Calculated properties

compound	method	remark	calculated Tauc band gap [eV]	refractive index (633 nm)
Hf25.1Ti5.1Sc3.7O66 glass	r²SCAN with HSE06's shift	a learned potential made the glass	4.41	2.132
Zr14.2Hf12.8La7.6O65.4 glass	r²SCAN with HSE06's shift	a learned potential made the glass	5.23	2.116